Calculated properties

At the HISS level, an O vacancy with 2 N in place of 2 O beside it near the interface of amorphous SiO2 on amorphous InGaZnO4 (model 2) (6.6 Å into the amorphous InGaZnO4 from interface 1) (remark: one site in one model; a nearby site is lower; a lower state of another sort isn't counted; a lower structure may be missing; involves a charge at which two N have bonded as N2 or its anion; includes a wider rearrangement of the stack; an unsure charge correction; not checked against measurements) shows a reaction energy for passivation with N2 and O2 molecules as sources and sinks of atoms (negative if exothermic), EF at mid-gap of amorphous InGaZnO4 of -0.28 eV.